Ge2Te2S (Cmc21), (150) surface
functional: r2SCAN+rVV10
surface energy per unit area: 0.3 J m⁻²

V4W3Al intermetallic (Im-3m)
functional: DFT-r2SCAN
net magnetic moment μ: 0.0 μB/atom